Simulation summary

AuAsN2 in I-42d; HSE06 hybrid DFT; theoretical direct gap Eg^dir 0.72 eV
Au2 Hg1 S1 Se3 Sn1 in Cm; HSE06 hybrid DFT; theoretical direct gap Eg^dir 1.04 eV